a 2-atom Rh cluster on bare GaN(10-10), lowest form found, unreacted with the surface / rev-vdW-DF2 (remark: the same calculation in r2SCAN+rVV10 missed its lab check) / E_b/n relative to isolated adatoms (positive = attractive) 0.81 eV / adatom detachment energy (one atom, final state an isolated adatom) 1.62 eV / E_form per atom (vs. bulk metal) 1.88 eV / energy released per atom on forming the adsorbed cluster from free gas-phase atoms (positive if exothermic) 4.23 eV
H/Si(001)-(2×1) with ε∥ = −3.0%, reaction H* + H* → H2(g) (recombinative desorption) with one atom from each of two neighbouring top atoms that aren't dimerised (SiH-H and SiH-H), 2.22 nm² cell / transition-state theory on ωB97M-V//r2SCAN+rVV10 with a CCSD(T) cluster correction (remark: r2SCAN+rVV10 missed its lab check on barriers; a lower path may exist) / log₁₀ of the first-order rate constant for barrier crossing at 400 °C, in s⁻¹ -8.2 / log₁₀ of the first-order rate constant for barrier crossing at 600 °C, in s⁻¹ -3.2 / log₁₀ of the first-order rate constant for barrier crossing at 800 °C, in s⁻¹ -0.1 / log₁₀ of the first-order rate constant for barrier crossing at 1000 °C, in s⁻¹ 2.1